## MgPdAgAu (space group F-43m)
r2SCAN results
ΔHf: -0.39 eV atom⁻¹

## FrTl₃Br₄ (space group Cmmm)
r2SCAN+rVV10 results
average volume per atom: 39.3 A^3/atom

## Al₄Pu₄O₁₁ (space group Pm)
r2SCAN results
conduction-band effective mass: 8.90 m_0

## PdPt (space group Pmmn)
HSE06 results
computed electronic band gap: 0.00 eV